With r²SCAN, we obtain for Ge₉O₂₄Sn₇ (R3, No. 146) a hole Fröhlich coupling constant α of 1.62, an Eb of the large hole polaron of 116.0 meV, a hole large-polaron effective mass of 0.901 m_e, an electronic dielectric constant used for the polaron calculation of 4.07, a static relative permittivity εs entering the polaron model of 9.2 and an average LO phonon energy of 70 meV.